Computed values

Compound	Case	Theory	Remark	Result
free-standing (100) slab of antipolar orthorhombic (Pbca) Hf0.5Zr0.5O2 with 6 cation layers	indices based on a 10.0 × 5.2 × 5.1 Å unit cell, layered Hf/Zr ordering, bare surfaces	r²SCAN+rVV10	not checked against measurements; the k-mesh can miss a band edge	electron affinity (EA) based on the bulk conduction band edge, averaged over the top and bottom surfaces 3.36 eV
a free-standing (001) film of 4 cation layers cut from polar orthorhombic (Pca21) HfO2	polar axis c, with 1 × (F⁻ added on the positive face and O replaced by F on the negative face) per 26 Å² cell	HSE06 on r²SCAN+rVV10 geometries	not checked against measurements; the k-mesh can miss a band edge	electron affinity (EA) based on the bulk conduction band edge, on the face with positive polarisation charge 1.49 eV; electron affinity (EA) based on the bulk conduction band edge, on the face with negative polarisation charge 2.58 eV